Simulation summary

At the r2SCAN level, an O atom (bonded to 1 In, 1 Ga and 1 Zn; 3.23 Å from the defect) at an O vacancy (charge 0; the missing O was bonded to 2 In and 2 Zn; nearest metals In at 1.7 Å, Zn at 1.9 Å, In at 2.1 Å, Zn at 2.1 Å and Ga at 3.4 Å) in amorphous InGaZnO4 of low density (5.24 g/cm³) (remark: not checked against measurements; a learned potential made the glass; with the core hole its sign may differ) shows an O 1s BE shift (initial state only) vs. mean O BE of the defect-free film of -0.39 eV and an O 1s binding energy shift in the initial-state approximation, relative to the same atom without the defect of -0.34 eV.

According to r2SCAN, an O atom (bonded to 2 In and 1 Ga; 3.20 Å from the defect) at an O vacancy (charge +2; the missing O was bonded to 3 In; nearest metals In at 2.3 Å, In at 2.4 Å, In at 2.5 Å, In at 2.8 Å and Ga at 3.7 Å) in a-InGaO (In:Ga = 3:1) (remark: not checked against measurements; a learned potential made the glass; without the cell's charged background, about 0.2 eV higher per unit of positive charge; with the core hole its sign may differ) has an O 1s BE shift (initial state only) vs. mean O BE of the defect-free film of 0.26 eV and an O 1s binding energy shift in the initial-state approximation, relative to the same atom without the defect of -0.03 eV.

At the r2SCAN level, an O atom (bonded to 3 In and 1 Zn; 3.86 Å from the defect) at interstitial H (charge -1; as H on metal; nearest metals In at 1.7 Å, In at 2.1 Å, In at 3.1 Å, Ga at 3.2 Å and Ga at 3.4 Å) in amorphous indium gallium zinc oxide with an atomic ratio of In:Ga:Zn = 4:1:1 (remark: not checked against measurements; a learned potential made the glass; usually not the lowest form at this charge; without the cell's charged background, about 0.2 eV higher per unit of positive charge; with the core hole its sign may differ) shows an O 1s BE shift (initial state only) vs. mean O BE of the defect-free film of -0.11 eV and an O 1s binding energy shift in the initial-state approximation, relative to the same atom without the defect of -0.15 eV.

According to r2SCAN, an O atom (bonded to 2 In and 1 Ga; 3.57 Å from the defect) at an O vacancy holding one H (charge +1; as H on metal; the missing O was bonded to 4 In; nearest metals In at 2.0 Å, In at 2.3 Å, In at 2.4 Å, In at 2.4 Å and In at 3.4 Å) in amorphous indium gallium zinc oxide with an atomic ratio of In:Ga:Zn = 3:1:2 (remark: not checked against measurements; a learned potential made the glass; the structure isn't a minimum in HSE06; includes a lasting rearrangement of the glass; without the cell's charged background, about 0.2 eV higher per unit of positive charge; with the core hole its sign may differ) has an O 1s BE shift (initial state only) vs. mean O BE of the defect-free film of -0.03 eV and an O 1s binding energy shift in the initial-state approximation, relative to the same atom without the defect of 0.34 eV.

At the r2SCAN level, an O atom (neighbours Zn at 1.99 Å (which has 4 O), In at 2.12 Å (6 O), In at 2.16 Å (5 O), In at 2.34 Å (5 O); 2.47 Å from the defect) at interstitial H (charge -1; as H on metal; nearest metals In at 1.9 Å, In at 2.1 Å, In at 2.9 Å, In at 3.2 Å and In at 3.7 Å) in amorphous indium gallium zinc oxide with an atomic ratio of In:Ga:Zn = 3:1:1 (remark: not checked against measurements; a learned potential made the glass; usually not the lowest form at this charge; includes a lasting rearrangement of the glass; without the cell's charged background, about 0.2 eV higher per unit of positive charge; with the core hole its sign may differ) shows an O 1s BE shift (initial state only) vs. mean O BE of the defect-free film of -0.33 eV and an O 1s binding energy shift in the initial-state approximation, relative to the same atom without the defect of -0.36 eV.

At the r2SCAN level, an O atom (bonded to 3 In and 1 Ga; 3.75 Å from the defect) at interstitial H (charge -1; as a hydroxyl; nearest metals Zn at 2.5 Å, Zn at 2.5 Å, Zn at 2.5 Å, Ga at 3.2 Å and Ga at 3.2 Å) in amorphous indium gallium zinc oxide with an atomic ratio of In:Ga:Zn = 1:2:1 (remark: not checked against measurements; a learned potential made the glass; metals trap two of the electrons, and in HSE06 such forms are almost never as stable as charge +1; includes a lasting rearrangement of the glass; without the cell's charged background, about 0.2 eV higher per unit of positive charge; with the core hole its sign may differ) shows an O 1s BE shift (initial state only) vs. mean O BE of the defect-free film of 0.30 eV and an O 1s binding energy shift in the initial-state approximation, relative to the same atom without the defect of -0.02 eV.

According to r2SCAN, an O atom (bonded to 1 In and 2 Ga; 1.98 Å from the defect) at an O vacancy (charge +2; the missing O was bonded to 2 In and 1 Ga; nearest metals In at 2.1 Å, In at 2.7 Å, Ga at 3.0 Å, Ga at 3.1 Å and Ga at 3.2 Å) in a-InGaO (In:Ga = 1:1) (remark: not checked against measurements; a learned potential made the glass; includes a lasting rearrangement of the glass; without the cell's charged background, about 0.2 eV higher per unit of positive charge; with the core hole its sign may differ) has an O 1s BE shift (initial state only) vs. mean O BE of the defect-free film of -0.26 eV and an O 1s binding energy shift in the initial-state approximation, relative to the same atom without the defect of -0.05 eV.

At the r2SCAN level, an O atom (bonded to 2 In and 1 Ga; to 2 In, 1 Ga and 1 Zn without the defect; 3.84 Å from the defect) at interstitial H (charge +1; as a hydroxyl; nearest metals In at 2.6 Å, Ga at 2.6 Å, In at 2.6 Å, Ga at 2.6 Å and In at 2.9 Å) in amorphous In-Ga-Zn oxide (In:Ga:Zn = 2:1:1) (remark: not checked against measurements; a learned potential made the glass; includes a lasting rearrangement of the glass; without the cell's charged background, about 0.2 eV higher per unit of positive charge; with the core hole its sign may differ) shows an O 1s BE shift (initial state only) vs. mean O BE of the defect-free film of 0.02 eV and an O 1s binding energy shift in the initial-state approximation, relative to the same atom without the defect of -0.12 eV.

According to r2SCAN, an O atom (bonded to 1 In, 1 Ga and 1 Zn; 3.31 Å from the defect) at an O vacancy (charge +2; the missing O was bonded to 1 In and 3 Zn; nearest metals In at 2.0 Å, Zn at 2.4 Å, Zn at 2.4 Å, Zn at 2.5 Å and Zn at 3.1 Å) in amorphous indium gallium zinc oxide with an atomic ratio of In:Ga:Zn = 1:1:4 (remark: not checked against measurements; a learned potential made the glass; without the cell's charged background, about 0.2 eV higher per unit of positive charge; with the core hole its sign may differ) has an O 1s BE shift (initial state only) vs. mean O BE of the defect-free film of -0.42 eV and an O 1s binding energy shift in the initial-state approximation, relative to the same atom without the defect of 0.03 eV.